Calculated properties

SrTiO<sub>3</sub> in the cubic Pm-3m structure with 4.17% of the O atoms replaced by H (2.1×10²¹ cm⁻³), neutral dopants arranged periodically, fixed undoped r2SCAN cell, without spin-orbit interaction | r2SCAN meta-GGA (remark: the same calculation in HSE06 missed its lab check) | optical effective mass (undoped host with as many electrons in rigid bands): 0.783 m_e | unscreened plasma energy (undoped host with as many electrons in rigid bands): 1.92 eV